1. ZnIn2GeN4 (Pmn21), (110) facet: r2SCAN meta-GGA adsorption energy of undissociated H2O with the run's XC functional -1.38 eV